Simulation summary

LiCuAl<sub>2</sub>Si in R3m, non-spin-polarized
functional: r²SCAN
formation enthalpy: 0.2 eV/atom

LiGa in P4/mmm
functional: phonons alone in r2SCAN, at 300 K
mean free path of conduction electrons at 300 K with the r2SCAN meta-GGA: 8.9 nm